{"formula": "monoclinic Sc₂Ni₂Zn", "sg": "No. 15", "xc": "DFT-r2SCAN", "C46 [GPa]": 1.7}
{"formula": "orthorhombic YbBr₂ (ytterbium(II) bromide)", "sg": "No. 58", "xc": "r2SCAN+rVV10", "C11 [GPa]": 37.1, "C12 [GPa]": 26.4, "C13 [GPa]": 15.6, "C22 [GPa]": 42.9, "C23 [GPa]": 19.2, "C33 [GPa]": 43.3}
{"formula": "triclinic Pb₂Se₅", "sg": "No. 1", "xc": "r2SCAN+rVV10", "C45 [GPa]": -3.1, "C46 [GPa]": 2.4, "C56 [GPa]": -0.6}
{"formula": "tetragonal CaLaIn₆", "sg": "No. 123", "xc": "DFT-r2SCAN", "C11 [GPa]": 77.0, "C12 [GPa]": 34.3, "C13 [GPa]": 33.3, "C33 [GPa]": 78.0, "C44 [GPa]": 30.8, "C66 [GPa]": 28.5}
{"formula": "monoclinic Y₃Ga₄Ge₂", "sg": "No. 12", "xc": "DFT-r2SCAN", "C44 [GPa]": 48.3, "C55 [GPa]": 43.5, "C66 [GPa]": 79.8, "C15 [GPa]": -17.8, "C25 [GPa]": -6.5, "C35 [GPa]": -28.3}
{"formula": "trigonal Hf₁₀Si₇", "sg": "No. 162", "xc": "DFT-r2SCAN", "C11 [GPa]": 288, "C12 [GPa]": 93.1, "C13 [GPa]": 74.0, "C33 [GPa]": 268, "C44 [GPa]": 81.8, "C15 [GPa]": 17.6}
{"formula": "triclinic Ag₂SbTe₅", "sg": "No. 2", "xc": "r2SCAN+rVV10", "C11 [GPa]": 105, "C12 [GPa]": 32.3, "C13 [GPa]": 32.0, "C22 [GPa]": 104, "C23 [GPa]": 27.5, "C33 [GPa]": 107}
{"formula": "hexagonal ThIrGa", "sg": "No. 189", "xc": "DFT-r2SCAN", "C11 [GPa]": 187, "C12 [GPa]": 94.4, "C13 [GPa]": 122, "C33 [GPa]": 236, "C44 [GPa]": 53.8}
{"formula": "tetragonal YSc₂GaN", "sg": "No. 123", "xc": "DFT-r2SCAN", "C11 [GPa]": 228, "C12 [GPa]": 60.9, "C13 [GPa]": 41.2, "C33 [GPa]": 237, "C44 [GPa]": 71.6, "C66 [GPa]": 94.8}
{"formula": "monoclinic B₂S₂O₉", "sg": "No. 5", "xc": "r2SCAN+rVV10", "C46 [GPa]": -11.9}
{"formula": "monoclinic Cs₃Rb₂TlBr₆", "sg": "No. 12", "xc": "r2SCAN+rVV10", "C44 [GPa]": 16.9, "C55 [GPa]": 5.0, "C66 [GPa]": 3.4, "C15 [GPa]": 6.1, "C25 [GPa]": -3.5, "C35 [GPa]": -3.2}
{"formula": "monoclinic Y₃Ga₄Al₇", "sg": "No. 12", "xc": "DFT-r2SCAN", "C46 [GPa]": -1.0}
{"formula": "orthorhombic Cu₂GeTeS₂", "sg": "No. 44", "xc": "DFT-r2SCAN", "C44 [GPa]": 44.5, "C55 [GPa]": 40.5, "C66 [GPa]": 19.1}
{"formula": "orthorhombic Zr₃NiRh₂", "sg": "No. 65", "xc": "DFT-r2SCAN", "C11 [GPa]": 210, "C12 [GPa]": 137, "C13 [GPa]": 152, "C22 [GPa]": 201, "C23 [GPa]": 161, "C33 [GPa]": 177}
{"formula": "Sr4GaAl3", "sg": "Pmm2", "xc": "DFT-r2SCAN", "C44 [GPa]": 20.2, "C55 [GPa]": 13.0, "C66 [GPa]": 25.9}
{"formula": "Sn2Se3", "sg": "Pnma", "xc": "r2SCAN+rVV10", "remark": "elastically unstable", "C44 [GPa]": 18.1, "C55 [GPa]": 19.9, "C66 [GPa]": -4.3}
{"formula": "monoclinic Hf₂(PO₄)₂(SO₄)", "sg": "No. 9", "xc": "DFT-r2SCAN", "C46 [GPa]": -13.6}
{"formula": "monoclinic Mn₂TiSe₃", "sg": "No. 6", "xc": "r2SCAN+rVV10", "C46 [GPa]": 10.7}
{"formula": "monoclinic CaLa₆Mg", "sg": "No. 12", "xc": "DFT-r2SCAN", "C46 [GPa]": -1.2}
{"formula": "Pb2AuI7", "sg": "P-1", "xc": "r2SCAN+rVV10", "C45 [GPa]": 1.7, "C46 [GPa]": -2.2, "C56 [GPa]": -1.8}
{"formula": "hexagonal Sr₄Pd₅Zn₃", "sg": "No. 187", "xc": "DFT-r2SCAN", "C11 [GPa]": 106, "C12 [GPa]": 65.5, "C13 [GPa]": 37.0, "C33 [GPa]": 58.6, "C44 [GPa]": 24.6}
{"formula": "hexagonal MgTa₃S₆", "sg": "No. 182", "xc": "DFT-r2SCAN", "C11 [GPa]": 209, "C12 [GPa]": 53.0, "C13 [GPa]": 33.0, "C33 [GPa]": 106, "C44 [GPa]": 35.3}
{"formula": "triclinic Na₂Cu(C₅O₅)₂·6H₂O", "sg": "No. 2", "xc": "r2SCAN+rVV10", "C11 [GPa]": 30.5, "C12 [GPa]": 17.2, "C13 [GPa]": 14.8, "C22 [GPa]": 124, "C23 [GPa]": 31.1, "C33 [GPa]": 51.6}
{"formula": "La2FeSi3", "sg": "Fmmm", "xc": "DFT-r2SCAN", "C44 [GPa]": 59.6, "C55 [GPa]": 74.4, "C66 [GPa]": 58.1}